Y2GeI2 [R-3m] by r2SCAN+rVV10 -> average effective mass of the heavier carrier 0.92 m₀
BaCu2SnS4 [P3121] by r²SCAN -> average effective mass of the heavier carrier 1.19 m₀